First-principles data

CrSe [Cmcm]
functional: PBEsol
formation enthalpy: -0.25 eV atom⁻¹